Computed values

- SnGeO₃ [R3̄]: rVV10 formation enthalpy -1.63 eV atom⁻¹
- LaAg₂Au₂ [Immm]: vdW-DF-C09 formation enthalpy -0.36 eV atom⁻¹
- ZrNbN₂ [Pmmn]: LDA formation enthalpy -1.82 eV atom⁻¹
- Ba3Sc3Ge2SbO14 [P321]: SevenNet-l3i5+D3(BJ) (machine-learned potential) formation enthalpy -2.72 eV atom⁻¹
- CdHg2ZnTeS3 [Amm2]: PBEsol formation enthalpy -0.39 eV atom⁻¹
- LiTaOsPb [F4̄3m]: LDA formation enthalpy 0.00 eV atom⁻¹
- Sc₃ZnC [P6₃/m]: MACE-MPA-0 (machine-learned potential) (remark: doubtful) formation enthalpy -0.39 eV atom⁻¹
- Ti3RhNi2 [P4/mmm]: r²SCAN+rVV10 formation enthalpy -0.49 eV atom⁻¹
- MgCdSTe [R3m]: HSE06 formation enthalpy -0.96 eV atom⁻¹
- Nb₂GaP [R3̄m]: PET-MAD-S 1.6 (machine-learned potential) formation enthalpy -0.46 eV atom⁻¹
- ZrAu [Pmma]: r²SCAN+SOC formation enthalpy -0.58 eV atom⁻¹
- Pb₂SnZnSe₄ [Pm]: MACE-MPA-0 (machine-learned potential) formation enthalpy -0.46 eV atom⁻¹